When Ba3MoO6 (R-3) is calculated with r²SCAN+rVV10, the net moment is 0.0 μB per atom. We ran r2SCAN on La2WO6 (Pmn21) and found that its net moment is 0.0 μB per atom. When YCoNi4 (P-6m2) is calculated with r2SCAN (remark: the magnetic order is undecided), the net moment is 0.5 μB per atom. When Ba15YZr4Ti12O48 (Cm) is calculated with r2SCAN (remark: the magnetic order is undecided), the net moment is 0.0 μB per atom. When Bi2SbSe (R-3m) is calculated with r²SCAN+rVV10, the net moment is 0.0 μB per atom. When Pt2GeBi3 (Pm) is calculated with r2SCAN, the net moment is 0.0 μB per atom. When Mn11Sn8 (Pnma) is calculated with r2SCAN, the net moment is 2.1 μB per atom. When Ni2Zn3Si (Fd-3m) is calculated with r2SCAN, the net moment is 0.0 μB per atom. We ran r²SCAN+rVV10 on NdCuOTe (P4/nmm) (remark: 4f moments left out) and found that its net moment is 0.0 μB per atom. When GaCrTeO6 (P42nm) is calculated with r²SCAN+rVV10, the net moment is 0.0 μB per atom. We ran r2SCAN on PtAl7W12O48 (P1) (remark: the magnetic order is undecided) and found that its net moment is 0.0 μB per atom. We ran r²SCANh on Zr2GaN (P63/mmc) and found that its net moment is 0.0 μB per atom.